PBEsol+SOC run on BaPt2Al2 intermetallic (P4/nmm), (100) surface plane, t_film = 8.9 Å finished: work function Φ = 3.39 eV
HSE run on ScNbRuRh intermetallic (F-43m), (110) surface plane, t_film = 13.4 Å (remark: doubtful: it includes the strain energy of another functional's geometry) finished: surface energy σ = 1.71 J/m²
r2SCAN+SOC run on hafnium copper silicide HfCu2Si2 (I4/mmm) finished: average DOS within approximately ±0.2 eV of the Fermi level = 0.212 states/eV per atom
HSE run on TaRh2 intermetallic (Cmmm), (010) surface plane, t_film = 11.9 Å finished: average DOS within approximately ±0.2 eV of the Fermi level = 0.319 states/eV per atom
HSE run on Y4CuIn intermetallic (P21/m), Sc_Y (12-fold site), 1-in-16 replacement finished: average DOS within approximately ±0.4 eV of the Fermi level = 0.624 states/eV per atom
HSE12s run on Ta6Nb intermetallic (R-3) finished: calculated E_gap = 0.00 eV
GGA-PBEsol run on scandium bismuth sulfide Sc2BiS (R-3m) finished: formation energy from the elements = -1.32 eV per atom
WC run on Y2Ni6B (Fm-3m), (111) surface, 4.5 Å film finished: average DOS within approximately ±0.2 eV of the Fermi level = 0.587 states/eV per atom
LDA run on Ga3Al2P4Sb (Imm2), (010) surface plane, t_film = 4.0 Å finished: calculated E_gap = 0.90 eV
HSE run on Na2Li2CaBi2 intermetallic (R-3m), (11-20) surface plane, t_film = 4.9 Å finished: calculated direct band gap = 0.789 eV
r²SCAN run on In7GaAs5Sb3 (R3m), neutral Sb vacancy (site 1 of 3), 48-atom cell finished: mean outward displacement of first-shell atoms from the defect site = -0.298 Å, largest displacement magnitude among host-lattice atoms = 0.806 Å
r²SCAN run on Y2AgGa9 intermetallic (P4/mmm), neutral V_Ga (site 3 of 4), calculated in a cell of 24 atoms finished: average DOS within approximately ±0.4 eV of the Fermi level = 0.303 states/eV per atom
GGA-PBEsol run on ordered Sc2Te0.25S0.75 (I4mm) finished: atomic volume = 21.1 Å³ per atom
HSE run on Mn2CuAs2O8 (P-1), (001) surface plane, t_film = 6.2 Å finished: magnetization M = 0.85 μB per atom
GGA-PBEsol run on Zr2Si (I4/mmm), (001) surface, 7.6 Å film finished: work function Φ = 3.29 eV
HSE run on CaYAgS3 (C2/m), As substituting for S (next to 4 Ag and 2 Y), 1 in 18 (remark: doubtful: it includes the strain energy of another functional's geometry) finished: substitutional energy = 2.22 eV